Calculated properties

According to r²SCAN, an excess hydrogen atom in a-TiSi (mean over cells, at the highest saddle of the easiest endless path) (remark: a learned potential made the glass) has a distance from H to the nearest host atom of 1.71 Å and a coordination number of H of 3. At the r²SCAN level, an excess hydrogen atom in a-Ti₄₂Si₈N₅₀ (in the deepest energy well of each simulation box, averaged over boxes) (remark: a learned potential made the glass) shows a distance from H to the nearest host atom of 1.82 Å and a coordination number of H of 3. At the r²SCAN level, an excess hydrogen atom in a-Ti₃₇Al₂₇C₃₆ (in the deepest energy well of each simulation box, averaged over boxes) (remark: a learned potential made the glass) shows a distance from H to the nearest host atom of 1.89 Å and a coordination number of H of 3.7.